Within r2SCAN with HSE06 band edges, Cu2Sb on ZnO(10-10) (remark: this method failed its lab check) is found to have an n-type Schottky barrier height of 0.10 eV and a p-type Schottky barrier height of 2.40 eV.

Within r2SCAN+rVV10 with HSE06 band edges, the GaAs(111)B/hexagonal ZnS(0001)A [4H polytype] heterojunction is found to have a VBO (GaAs − ZnS) of 1.45 eV and a CBO (GaAs − ZnS) of -0.68 eV.

Within r2SCAN+rVV10, TiTe2(0001) on a CaMg2N2(0001) substrate (remark: this method failed a lab check: work of separation) is found to have an ideal work of separation of 0.60 J/m^2.

AuPb3 on ZnO(0001) was studied in r²SCAN, where its γ_int equals 0.82 J/m^2.

Within r2SCAN+rVV10, ZnSiN2(010) on a Sr2Si(100) substrate is found to have an ideal work of separation of 1.79 J/m^2, a shortest distance across the interface of 2.18 Å and a dipole-induced potential shift at the interface of 2.63 eV.

RuAl2(101) on a CaBr2(100) substrate was studied in r2SCAN+rVV10, where its ideal work of separation equals 0.37 J/m^2, its shortest distance across the interface equals 2.55 Å and its dipole-induced potential shift at the interface equals -0.69 eV.

Within r2SCAN+rVV10, PtSe2(0001) on a β-W(111) substrate is found to have an ideal work of separation of 2.66 J/m^2, a shortest distance across the interface of 2.54 Å and a contact potential difference (CPD) of 0.50 eV.

ZrAl3(001) on top of rhombohedral CuAlO2(01-12) was studied in r2SCAN+rVV10 with HSE06 band edges (remark: this method failed a lab check: a barrier's change between two metals on one substrate), where its n-type Schottky barrier height equals 1.59 eV and its p-type Schottky barrier height equals 1.91 eV.

Ga2AsP(100) [zincblende (110)] on a ZnGeP2(110) substrate was studied in r2SCAN+rVV10, where its work of separation W_sep equals 2.06 J/m^2, its minimum film–substrate interatomic distance equals 2.32 Å and its dipole-induced energy shift at the interface equals -0.15 eV.

HfRh3 on ZnSe(001) was studied in r²SCAN, where its γ_int equals 0.48 J/m^2.

Within r²SCAN, the amorphous HfO2–crystalline Nb3ZrN4 interface (remark: a learned potential made the glass) is found to have a metal work function after separation from the dielectric of 2.617 eV and a W_sep (unrelaxed) of 2.285 J/m^2.

the Lu2Si2O7(110)/WS2(0001) heterojunction was studied in r2SCAN+rVV10 with HSE06 band edges, where its VBO (Lu2Si2O7 − WS2) equals -2.70 eV and its CBO (Lu2Si2O7 − WS2) equals 2.52 eV.

the amorphous Al2O3–crystalline Ti3NbN4 interface, with 4.5 O/nm² at the interface was studied in r²SCAN (remark: a learned potential made the glass), where its metal work function after separation from the dielectric equals 6.010 eV.

Within a dielectric-dependent hybrid + spin-orbit coupling, β-Al0.5Ga1.5O3/β-Al1.25In0.25Ga0.5O3 on β-Ga2O3(010) is found to have a CBO (β-Al1.25In0.25Ga0.5O3 − β-Al0.5Ga1.5O3) of 0.278 eV, a calculated E_g(β-Al0.5Ga1.5O3) of 5.440 eV and a calculated E_g(β-Al1.25In0.25Ga0.5O3) of 5.919 eV.

Co(0001) on a Ta3N5(011) substrate was studied in r2SCAN+rVV10 with HSE06 band edges, where its n-type Schottky barrier height equals 0.17 eV.

Within r2SCAN+rVV10, AlGaN2(100) on a Ru(10-11) substrate (remark: this method missed its lab check) is found to have an out-of-plane optical permittivity ε_∞,⊥ of the film of 4.76.

Within r2SCAN+rVV10, CuAl2(211) on an InPO4(112) substrate is found to have a shortest distance across the interface of 1.77 Å and a dipole-induced potential shift at the interface of -1.19 eV.

Within r2SCAN+rVV10, TiO(20-1) on a Cu2ZnGeS4(110) substrate is found to have a shortest distance across the interface of 2.23 Å and a dipole-induced potential shift at the interface of -2.17 eV.

Within a dielectric-dependent hybrid + spin-orbit coupling, the junction between LaGaxY1−xO3 (x = 0.5) and LaScO3 grown on LaGa0.5Y0.5O3(001) (remark: this method failed a lab check: barrier for electrons) is found to have a CBO (LaScO3 − LaGa0.5Y0.5O3) of -0.564 eV.

the MoO3(100)/AlSb(110) heterojunction was studied in r2SCAN+rVV10 with HSE06 band edges, where its VBO (MoO3 − AlSb) equals -2.09 eV and its CBO (MoO3 − AlSb) equals -0.44 eV.

ScNi on Si(111) was studied in r²SCAN, where its γ_int equals -0.60 J/m^2.

Within r2SCAN+rVV10 with HSE06 band edges, TiC(100) on top of Ag2BaGeS4(001) (remark: this method failed a lab check: a barrier's change between two metals on one substrate) is found to have an n-type Schottky barrier height of 1.08 eV and a p-type Schottky barrier height of 0.55 eV.

Within r2SCAN+rVV10 with HSE06 band edges, 1L MoSe2/W(100) (remark: the sheet didn't stay whole; this method failed a lab check: a barrier's change between two contacts, against spectra) is found to have an n-type Schottky barrier height of 0.819 eV and a p-type Schottky barrier height of 0.986 eV.

Within r2SCAN+rVV10, ZnGeO3(0001) on a CaCO3(0001) substrate is found to have an ideal work of separation of 1.10 J/m^2, a shortest distance across the interface of 2.00 Å and a dipole-induced potential shift at the interface of 1.15 eV.